| formula | space group | case | functional | remark | result |
|---|---|---|---|---|---|
| diamond (carbon) | - | Mg on a lattice site adjacent to Ge on a lattice site, M<sub>tot</sub> = 1 μ_B at q = -1, M<sub>tot</sub> = 0 μ_B at q = -2 | DFT (r2SCAN) | it has rearranged away from the named sites; the pair isn't bound at some charges; one charge would lose its carrier to a band; such energies were too low in their lab check | vertical electron photoionization energy of the defect in charge state -2 0.32 eV; vertical PL energy, valence band hole captured by the defect at q = -2 4.04 eV |
| hafnium oxide | Pca2<sub>1</sub>, No. 29 | Ta replacing Hf adjacent to Al replacing Hf, charge -1, spin 1/2, about C1 symmetry, nucleus: Hf with 7 O at 2.02 to 2.28 Å, 3.42 Å from the atom with the most spin | r2SCAN on HSE06 geometries | hardly checked against measurements for such a metal; the electron may be partly the host's own; the isotropic part lacks core polarization | ¹⁷⁷Hf Fermi contact hyperfine interaction 12.4 MHz; ¹⁷⁷Hf anisotropic hyperfine parameter b (A∥ = a + 2b) 0.45 MHz |
| the reaction Mo(CH2CHCH2)Cp(CO)2* → Mo(CH2CCH2)Cp(CO)2* + H* on Mo(321) precovered with 10.8 NH per nm² | - | 1.67 nm² cell | rev-vdW-DF2 | - | r(C···H) of the scissile bond in the transition structure 1.62 angstrom; magnitude of the imaginary frequency at the transition state in the rigid-slab approximation 1017 cm^-1; net charge on the adsorbate at the saddle point (Bader partitioning) -0.47 e; zero-point energy correction to the forward activation energy -0.17 eV |
| monoclinic zirconia | - | Sc replacing Zr adjacent to Al replacing Zr, charge -1, spin 1/2, about C1 symmetry, nucleus: Zr with 7 O at 2.06 to 2.31 Å, 4.01 Å from the atom with the most spin | DD-PBE0 on HSE06 geometries | this charge is never the stable one; the isotropic part is numerically unsure by about 3 MHz; the isotropic part lacks core polarization | ⁹¹Zr Fermi contact term A<sub>iso</sub> -0.61 MHz |